First-principles data

| crystal | space group | case | theory | remark | result |
|---|---|---|---|---|---|
| ZrCp2Cl2 adsorbed on Si-terminated ZrSi2(021) (axes c < a < b) | - | - | rev-vdW-DF2 | this method missed its lab check on binding energies | harmonic ΔG_ads at 200 °C, 10 Pa 0.32 eV; harmonic ΔG_ads at 300 °C, 10 Pa 0.61 eV; harmonic ΔG_ads at 400 °C, 10 Pa 0.89 eV |
| [InI(H2O)5]²⁺ + I⁻ = [InI2(H2O)4]⁺ + H2O in aqueous solution | - | - | ωB97M-V/SMD//B3LYP-D4 with no outer waters | this method missed its lab check; the method's mean absolute error on like measurements is 9.3 log units | log10 of the association constant at 25 °C 7.1; ΔrG° at 25 °C -40.7 kJ mol⁻¹ |
| gallium(III) nitride (GaN) | - | (As(N) + Fe(Ga)) complex, charge -1, spin 2, about C1 symmetry, nucleus: Ga with 4 N at 1.90 to 1.96 Å, 3.26 Å from the atom with the most spin | PBEsol on HSE06 geometries | - | ⁶⁹Ga nuclear quadrupole coupling eQV_zz/h -13.2 MHz; atomic spin population (Voronoi partitioning) 0.009 electrons |
| beta-Si3N4 | P63/m | Al on Si's site next to interstitial H, net spin 0 μB at charge 0 and 1 μB at charge -1, in a metastable form at charge -1 | DD-r²SCAN + one-dimensional multiphonon theory with HSE06 coupling | one charge is never the lowest (negative U); from an extrapolated curve; such values missed their lab check badly, and real capture can be far faster | electron-capture cross section of the 0 charge state at 300 K, direct multiphonon process 2.1e-15 cm² |
| gaseous SiCl3(iPr-amd)⁻ | - | doublet, anion of: trichloro(N,N'-diisopropylacetamidinato)silane | ωB97X-D3(BJ) | - | zero-point energy correction 6.804 eV |
| (-111) face of monoclinic-phase HfO2 hydroxylated to 2.3 terminal and 2.3 bridging OH nm⁻² with 2.3 coadsorbed H2O nm⁻² | - | C atom (in C12H33HfN4; bonded to 3 H and C; one of 4 alike) of reacted Hf(NEtMe)4 (turned into C12H33HfN4 (with H from the slab, on Hf and O)), coverage 0.76 per nm² | r²SCAN ΔSCF on r²SCAN+rVV10 geometries | not checked against measurements; other products may be lower | C 1s core-level shift (CLS) relative to the C atom with 3 H and one C as nearest neighbors in the free Hf(NEtMe)4 molecule -0.36 eV; initial-state part of the C 1s binding-energy shift relative to C bonded to 3 H and C in gas-phase Hf(NEtMe)4 0.46 eV; ΔBE_final(C 1s) vs. gas-phase TEMAHf, C with 3 H and C neighbours -0.82 eV |
| zinc-blende cadmium(II) sulfide | - | K(i) defect | DD-RSH-CAM + a hydrogenic model with r²SCAN's band mass | a lower state may be missing; this method missed its lab check | (+/0) CTL above the VBM 2.65 eV; donor ionization energy (+/0) 0.03 eV |
| bare TiN(100) | - | O atom (bonded to C and Si, and to Ti of the surface; O-C 1.43 Å, O-Si 1.70 Å, O-surface Ti 2.21 Å) of intact adsorbed Si(OEt)4, coverage 0.86 per nm² | r²SCAN+rVV10 | - | height above the topmost non-hydrogen atom of the adsorbate-free surface 2.1 Å |
| α-cristobalite SiO2(101) with 4.9 single silanols per nm² | - | loss peak (mostly the O-H stretch of hydrogen-bonded OH bonded to Si) in the infrared difference spectrum (after less before, reacting groups only, field normal to the surface, 20 cm-1 line width) of the step O-HfCl3* + MeNH2 → O-HfCl2(NHMe)* + HCl (earlier: HfCl4 binds at O-H and loses Cl as HCl), 1.6 nm² cell | r²SCAN+rVV10 | not checked against measurements; the product may have lower forms | per-cell reduction in infrared intensity IIR, from peak height as a single-line equivalent 110 km/mol |
| gas-phase reaction Ti(NiPr2)(OMe)3 → Ti(OMe)3 + NiPr2 | - | - | a collision-limit estimate on PBE0-D3(BJ) | not checked against measurements | log10(k∞,max/s⁻¹) at 200 °C -10.2; log10(k∞,max/s⁻¹) at 300 °C -4.7; log10(k∞,max/s⁻¹) at 400 °C -1.0 |
| OsAl | Pm-3m | vacancy-mediated gold diffusion, on Al's site, paired with a vacancy of Al, rich limits set by the pure elements or spontaneous vacancies, ignoring other compounds | optB86b-vdW on r²SCAN geometries | the same calculation in r2SCAN missed its lab check; a lower, disordered structure isn't counted; an upper bound; diffusion in real samples may be far faster | activation energy of diffusion with equilibrium vacancies, Os-rich 5.67 eV; activation energy of diffusion with equilibrium vacancies, Al-rich 6.41 eV |
| O_C–H complex near the SiO2/4H-SiC(11-20) interface | - | 2.5 Å into the 4H-SiC from interface 1 | r²SCAN | one site in one model; this method missed its lab check | C–H separation at charge state +1 1.087 Å; harmonic C-H stretch wavenumber, charge state +1 3126 cm-1; anharmonic carbon-hydrogen stretching wavenumber, charge +1 3020 cm-1; harmonic ω(C-D) at charge state +1 2295 cm-1; anharmonic C-D LVM wavenumber, q = +1 2237 cm-1 |